GdBiO3 [Cc] / r²SCAN / E<sub>form</sub>: -2.42 eV atom⁻¹